DFT results

compound; symmetry; case; theory; remark; result
PbB2SiO6; #148; lattice parameters set to PbB2GeO6 values; PBEsol; doubtful; directionally averaged hole effective mass (harmonic mean) 1.686 m_0
Cd2Nb2O7; Fd-3m; -; TPSS; doubtful; directionally averaged hole effective mass (harmonic mean) 1.566 m_0
LiNbO3 (lithium niobate); #12; [010] axis strained by +1.6%, remaining dimensions unchanged; LDA; doubtful; directionally averaged hole effective mass (harmonic mean) 1.404 m_0
SiSe2 (silicon diselenide); #122; lattice parameters set to SiS2 values; rev-vdW-DF2; -; directionally averaged hole effective mass (harmonic mean) 0.394 m_0
ordered Mg0.25Zn0.75O; #8; under biaxial strain of +4.5% in the (001) plane, other dimensions fixed; PW91; -; "directionally averaged hole effective mass (harmonic mean) 0.572 m_0; E_strained − E_unstrained 40.30 meV per atom; mean in-plane stress σ∥ (positive = tensile) 10.75 GPa"
VAlBa2O6; #25; -; PBEsol; doubtful; directionally averaged hole effective mass (harmonic mean) 1.455 m_0
ZnGeSi2O7; #5; -; PBEsol; doubtful; directionally averaged hole effective mass (harmonic mean) 2.041 m_0
rhombohedral BiAlO3; R3c; -; PBEsol; -; directionally averaged hole effective mass (harmonic mean) 1.706 m_0
InGaZnO4 (IGZO); #160; -1.2% axial strain in the [0001] direction; BLYP; doubtful; directionally averaged hole effective mass (harmonic mean) 0.951 m_0
Al2GaInSb4; #25; P = 2 GPa; r2SCAN+D4; -; directionally averaged hole effective mass (harmonic mean) 0.152 m_0
KH2PO3Te; #8; +2.4% axial strain in the [010] direction; SCAN; -; "directionally averaged hole effective mass (harmonic mean) 1.485 m_0; E_strained − E_unstrained 1.192 meV per atom; uniaxial stress (tension positive) 1.081 GPa"
ordered Mg0.5Zn0.5Se; #156; -; LDA; -; "directionally averaged hole effective mass (harmonic mean) 0.308 m_0; Voigt–Reuss–Hill shear modulus 20.63 GPa; Young's modulus E in the Hill approximation 55.36 GPa; elastic stiffness constant C11 88.39 GPa; elastic stiffness constant C12 45.80 GPa"
Ga2ScBN4; #6; -; PBE; -; directionally averaged hole effective mass (harmonic mean) 0.463 m_0
Ga3AlP4; Cm; +2% biaxial strain in the (010) plane, other dimensions held; MS2; -; directionally averaged hole effective mass (harmonic mean) 0.277 m_0
HfCu4S4; #121; -; PBEsol; doubtful; directionally averaged hole effective mass (harmonic mean) 1.173 m_0
Ti3SrBa2O9; #99; -; r2SCAN; -; directionally averaged hole effective mass (harmonic mean) 1.251 m_0